{"formula": "ordered Hf₀.₂₅Ti₀.₇₅Si", "sg": "Pm, monoclinic", "xc": "r²SCAN", "volume [A^3/atom]": 15.3}
{"formula": "Zn₂GeO₄", "sg": "I-42d, tetragonal", "xc": "PBEsol", "formation enthalpy [eV atom⁻¹]": -1.62}
{"formula": "ordered Zr₀.₅Ti₀.₅WSi₂", "sg": "Pmm2, orthorhombic", "case": "(100) plane strained biaxially by -0.5%", "xc": "r²SCAN", "DOS within ~0.2 eV of E_F [states/eV per atom]": 0.392}
{"formula": "KAlF₄", "sg": "I-4m2, tetragonal", "xc": "PBEsol", "remark": "without LO-TO splitting", "maximum zone-center phonon frequency (no LO-TO splitting) [cm^-1]": 776}
{"formula": "BaPd2CSe", "sg": "P4mm", "xc": "PBE", "remark": "doubtful: it includes the strain energy of another functional's geometry", "formation enthalpy [eV atom⁻¹]": -0.15}
{"formula": "AuPdIn₈", "sg": "C222, orthorhombic", "xc": "PBEsol", "remark": "without LO-TO splitting", "maximum zone-center phonon frequency (no LO-TO splitting) [cm^-1]": 159}
{"formula": "ordered Ba₀.₅Sr₀.₅Hf₀.₅Ti₀.₅O₃", "sg": "P4/nmm, tetragonal", "case": "(001) plane strained biaxially by -0.75%", "xc": "PBEsol", "volume [A^3/atom]": 13.1}
{"formula": "hcp Li", "sg": "P6₃/mmc, hexagonal", "xc": "PBE", "remark": "without LO-TO splitting", "maximum zone-center phonon frequency (no LO-TO splitting) [cm^-1]": 300}
{"formula": "ordered Hf₀.₅Zr₀.₅Se₂", "case": "two-dimensional crystal, uniaxial ε = +1.5% along the shortest lattice translation", "xc": "HSE06", "computed band gap E_g [eV]": 1.07}
{"formula": "TiWO5", "sg": "I4mm", "xc": "PBEsol", "formation enthalpy [eV atom⁻¹]": -2.44}
{"formula": "BaSrZr2O6", "sg": "P4/mmm", "case": "-4.5% biaxial strain in the (001) plane", "xc": "rigid-ion Morse (force field)", "volume [A^3/atom]": 13.6}
{"formula": "ordered Ge₀.₅Si₀.₅O₂", "sg": "P2₁/c, monoclinic", "case": "uniaxial strain ∥ [001]: -1%", "xc": "PBE", "computed band gap E_g [eV]": 2.70}